{"compound": "methylated a-SiO2 slab modeling SiOCH, bearing 2.8 Si-CH3 groups and 1.4 OH groups per nm²", "system": "inhibitor layer of phenylphosphonic acid (bound by PhPO3H2 + OH* → PC6H6O3* + H2O), 1.45 nm² cell", "method": "optB88-vdW//r2SCAN+rVV10", "remark": "r2SCAN+rVV10 missed its lab check on layers' densities and losses; another form might fill its gaps; one patch of a glass that a learned potential made; the slab may have a lower form", "saturation coverage, until sites run out or further molecules gain over 0.5 eV less than the first [molecules per nm²]": 0.7}
{"compound": "TiN (100), bare", "system": "inhibitor layer of 1,3-diisopropylimidazol-2-ylidene (bound by IiPr → C9H15N2* + ½ H2), 1.78 nm² cell", "method": "optB88-vdW//r2SCAN+rVV10", "remark": "r2SCAN+rVV10 missed its lab check on layers' densities and losses; its electronic state is in doubt", "saturation coverage, until sites run out or further molecules gain over 0.5 eV less than the first [molecules per nm²]": 1.7}
{"compound": "NiAl (110), bare", "system": "inhibitor layer of butanethiol (bound by BuSH → C4H9S* + ½ H2), 0.92 nm² cell", "method": "rev-vdW-DF2//r2SCAN+rVV10", "remark": "r2SCAN+rVV10 missed its lab check on layers' densities and losses", "saturation coverage, until sites run out or further molecules gain over 0.9 eV less than the first [molecules per nm²]": 6.5}
{"compound": "clean Ru(0001)", "system": "inhibitor layer of benzenethiol (bound by PhSH → C6H5S* + ½ H2), 1.57 nm² cell", "method": "r2SCAN+rVV10", "remark": "this method missed its lab check on layers' densities and losses", "saturation coverage, until sites run out or further molecules gain over 2.0 eV less than the first [molecules per nm²]": 1.9}
{"compound": "OH-terminated amorphous HfO2 (6.7 OH nm⁻²)", "system": "inhibitor layer of p-toluidine (bound by toluidine + OH* → C7H8N* + H2O), 1.19 nm² cell", "method": "r2SCAN+rVV10", "remark": "this method missed its lab check on layers' densities and losses; one patch of a glass that a learned potential made; the full layer is unfavourable at 200 °C and 100 Pa", "saturation coverage, until sites run out or further molecules gain over 0.5 eV less than the first [molecules per nm²]": 4.2}
{"compound": "clean Mo(110)", "system": "inhibitor layer of hexanethiol (bound by HexSH → C6H13S* + ½ H2), 1.54 nm² cell", "method": "rev-vdW-DF2//r2SCAN+rVV10", "remark": "r2SCAN+rVV10 missed its lab check on layers' densities and losses", "saturation coverage, until sites run out or further molecules gain over 2.0 eV less than the first [molecules per nm²]": 5.9}
{"compound": "wurtzite CoO(0001) with 5.7 bridging OH per nm² (a model of cobalt's native oxide)", "system": "inhibitor layer of bis(dimethylamino)dimethylsilane (bound by SiMe2(NMe2)2 + H* → SiC4H12N* + C2H7N), 1.40 nm² cell", "method": "r2SCAN+rVV10", "remark": "this method missed its lab check on layers' densities and losses; this form may be reached only by further steps", "saturation coverage, until sites run out or further molecules gain over 0.5 eV less than the first [molecules per nm²]": 2.8}
{"compound": "clean Rh(111)", "system": "inhibitor layer of butanethiol (bound by BuSH → C4H9S* + ½ H2), 0.99 nm² cell", "method": "optB88-vdW//r2SCAN+rVV10", "remark": "r2SCAN+rVV10 missed its lab check on layers' densities and losses; its electronic state is in doubt", "saturation coverage, until sites run out or further molecules gain over 2.0 eV less than the first [molecules per nm²]": 7.0}